Simulation summary

Task: estimate the r²SCAN result for Sc7Au6AgO14 [P-1].
Answer: net magnetic moment μ 0.0 μ_B/atom

Q: What does r2SCAN+U give for Ba3Ni2PtO9 [Pnma]?
A: The net magnetic moment μ is 0.0 μ_B/atom.

Q: What does r²SCAN give for Be2CuPt [Fm-3m]?
A: The net magnetic moment μ is 0.0 μ_B/atom.

Task: estimate the r²SCAN result for Sc5Au3Ag2O10 [Cmcm].
Answer: net magnetic moment μ 0.0 μ_B/atom

Q: What does r²SCAN give for V2Gd2O2Se3 [C2/m]?
A: The net magnetic moment μ is 0.0 μ_B/atom.

Q: What does r²SCAN give for CoN (cobalt mononitride) [P42/mmc]?
A: The net magnetic moment μ is 1.0 μ_B/atom.

Task: estimate the r²SCAN result for Ni2ZrY [Amm2].
Answer: net magnetic moment μ 0.0 μ_B/atom

Q: What does r²SCAN give for HfMgLu2O6 [R-3]?
A: The net magnetic moment μ is 0.0 μ_B/atom.

Q: What does PBEsol give for MoWZr [Imma]?
A: The net magnetic moment μ is 0.0 μ_B/atom.

Q: What does r²SCAN give for LiPr2Ni2 [Immm] (remark: 4f moments left out)?
A: The net magnetic moment μ is 0.0 μ_B/atom.

Q: What does r²SCAN give for SnZr7O16 [P-1]?
A: The net magnetic moment μ is 0.0 μ_B/atom.

Q: What does r²SCAN give for Ba2(SO4)2·H2O [P1]?
A: The net magnetic moment μ is 0.0 μ_B/atom.

Q: What does r²SCAN give for ZnSO4·H2O [C2/c]?
A: The net magnetic moment μ is 0.0 μ_B/atom.

Task: estimate the r²SCAN result for Zr21S8 [I4/m].
Answer: net magnetic moment μ 0.0 μ_B/atom

Q: What does r2SCAN+rVV10 give for Ba2CaCu2Si2 [P-3m1]?
A: The net magnetic moment μ is 0.1 μ_B/atom.

Task: estimate the r²SCAN result for Ni12Co17 [I-43m].
Answer: net magnetic moment μ 1.4 μ_B/atom

Q: What does r²SCAN give for Cu4Al [P213]?
A: The net magnetic moment μ is 0.0 μ_B/atom.

Q: What does rev-vdW-DF2 give for PtNaAsS2 [Cmc21]?
A: The net magnetic moment μ is 0.0 μ_B/atom.

Q: What does r²SCAN give for Pt3Sc5 [P63/mcm]?
A: The net magnetic moment μ is 0.0 μ_B/atom.

Task: estimate the r2SCAN+rVV10 result for SnIrTiLi [F-43m].
Answer: net magnetic moment μ 0.0 μ_B/atom

Q: What does r²SCAN give for Rb2BrClF8 [Immm]?
A: The net magnetic moment μ is 0.0 μ_B/atom.

Q: What does PBEsol give for In2Rh2Zr3 [I4/mmm]?
A: The net magnetic moment μ is 0.0 μ_B/atom.

Q: What does HSEsol give for Be3Hg16GdPSe19 [P1]?
A: The net magnetic moment μ is 0.2 μ_B/atom.

Q: What does r²SCAN give for AlMgRb2Ge2 [Pmma]?
A: The net magnetic moment μ is 0.1 μ_B/atom.